First-principles data

When InGaSbAs (P4/nmm) is calculated with HISS (remark: doubtful: the cell and its end members may not have kept one structure), the energy of mixing from InGaSb2 and InGaAs2 in the P4/nmm structure is 13.96 meV/atom.